Simulation summary

At the r2SCAN meta-GGA level, an a-Al2Ti2O7 gate dielectric on GaN (remark: a learned potential made the glass) shows an insulator density of 3.14 g/cm³ and an insulator's optical permittivity of 3.65.

At the r2SCAN meta-GGA level, amorphous Hf0.6Tb0.4O1.8 on 4H-SiC (remark: a learned potential made the glass) shows an insulator density of 8.57 g/cm³ and an insulator's optical permittivity of 3.98.

At the r2SCAN meta-GGA level, an a-Al0.8Hf0.2O1.6 gate dielectric on 4H-SiC (remark: a learned potential made the glass) shows an insulator density of 4.43 g/cm³ and an insulator's optical permittivity of 2.96.

At the r2SCAN meta-GGA level, amorphous Ge0.7Zr0.3O2 on 4H-SiC (remark: a learned potential made the glass) shows an insulator density of 3.94 g/cm³ and an insulator's optical permittivity of 2.97.

According to r2SCAN meta-GGA, an a-Ge0.9Si0.1O1.22N0.52 gate dielectric on GaN (remark: a learned potential made the glass) has an insulator density of 3.94 g/cm³ and an insulator's optical permittivity of 3.21.

At the r2SCAN meta-GGA level, amorphous Ca0.8Al0.2O1.1 on GaN (remark: a learned potential made the glass) shows an insulator density of 2.81 g/cm³ and an insulator's optical permittivity of 3.05.

At the r2SCAN meta-GGA level, an a-Ga0.6Zr0.4O1.03N0.44 gate dielectric on GaN (remark: a learned potential made the glass) shows an insulator density of 5.17 g/cm³ and an insulator's optical permittivity of 4.59.

At the r2SCAN meta-GGA level, amorphous Si2Y2O7 on 4H-SiC (remark: a learned potential made the glass) shows an insulator density of 3.71 g/cm³ and an insulator's optical permittivity of 2.92.

According to r2SCAN meta-GGA, an a-Ga0.8Ge0.2O1.6 gate dielectric on GaN (remark: a learned potential made the glass) has an insulator density of 4.74 g/cm³ and an insulator's optical permittivity of 3.23.

According to r2SCAN meta-GGA, amorphous Al0.9Ca0.1O1.45 on GaN (remark: a learned potential made the glass) has an insulator density of 2.74 g/cm³ and an insulator's optical permittivity of 2.58.

According to r2SCAN meta-GGA, an a-Al0.8La0.2O1.5 gate dielectric on GaN (remark: a learned potential made the glass) has an insulator density of 3.72 g/cm³ and an insulator's optical permittivity of 2.94.

At the r2SCAN meta-GGA level, an a-Al0.6Ho0.4O1.5 gate dielectric on GaN (remark: a learned potential made the glass) shows an insulator density of 5.56 g/cm³ and an insulator's optical permittivity of 3.14.